At the DFT (PBEsol) level, TaMoW2 [Fm-3m] (on the lattice of TaNbW2) shows a density of states within about 0.2 eV of the Fermi energy of 0.393 states/eV per atom, an average electron speed at the Fermi level of 7.620 10⁵ m/s, an orientationally averaged unscreened plasma frequency of 7.020 eV and a mean ρ_0 × λ over crystal directions of 8.949 10⁻¹⁶ Ω m².
At the hybrid DFT (HSE06) level, GaRhFeZr [F-43m] (under 6 GPa pressure) shows an average volume per atom of 14 A^3/atom.
According to DFT (PBEsol), ordered LiTa1.5Nb1.5O8 [C2] has an E_form of -2.8 eV/atom.
At the MACE-MPA-0 (machine-learned potential) level, InMgIBrCl [Pmmm] shows an average volume per atom of 31 A^3/atom.
According to r2SCAN+D3(BJ), LiAuCl2 [I-42d] has an average volume per atom of 22 A^3/atom.
At the PET-OMat-S (machine-learned potential) level, HfZrTa2V4Ge4 [I4mm] shows a wavenumber of the lowest-lying optical phonon at the Brillouin zone centre (negative if imaginary) of 82.44 1/cm.
At the MACE-MPA-0+D3(BJ) (machine-learned potential) level, KNaSr2Br6 [R3] shows a K_0 of 19 GPa.
According to vdW-DF2, ordered IrAsTe0.75Se0.25 [R3] has an effective mass of electrons of 0.34 m0.
According to rVV10, ordered GaSBr0.5I0.5 [Pmm2] has an E_form of -0.7 eV/atom.
According to PET-OMat-S (machine-learned potential), AlNi6As [P4/mmm] has a wavenumber of the lowest-lying optical phonon at the Brillouin zone centre (negative if imaginary) of 131.1 1/cm.
According to hybrid DFT (HSE06), ordered In0.5Ga0.5Al2NAs2 [Cm] (remark: doubtful: it includes the strain energy of another functional's geometry) has an E_form of -0.4 eV/atom.
At the r2SCAN+D3(BJ)-ATM level, Cs4OBrI [I4mm] (remark: without LO-TO splitting) shows a top zone-centre optical mode of 202 1/cm.